formula; case; functional; remark; C_Q(⁶⁷Zn) [MHz]; electric field gradient asymmetry parameter
InGaZnO₄ (amorphous, low density, 5.53 g/cm³); "Zn atom (bonded to 4 O; 3.54 Å from the defect) at interstitial H (charge -1; as H on metal; nearest metals Zn at 1.7 Å, In at 1.9 Å, Zn at 3.0 Å, Ga at 3.3 Å and Ga at 3.5 Å)"; r2SCAN; "such values missed their lab check; a learned potential made the glass; usually not the lowest form at this charge"; 44.1; 0.50